DFT results

r2SCAN gives a (100)-oriented surface of ordered YAs0.2Sb0.8 (I4/mmm, No. 139) (8.6 Å film) a calculated Eg of 0.00 eV.
LDA predicts that a (110) surface slab of O3SrTc (about 10 Å thick (on the ordered crystal's own axes), with S for the outermost O) has a calculated Eg of 0.28 eV.
HSE06 gives a (001)-oriented surface of YLF (YLF) (8.0 Å film) a calculated Eg of 8.95 eV. Measurements on bulk LiYF4 (I41/a) find a band gap of 10.5 eV.
HSE06 predicts that the (11-20) surface of YNi4ZnSn2 (R-3m) (4.2 Å film) has a calculated Eg of 0.00 eV.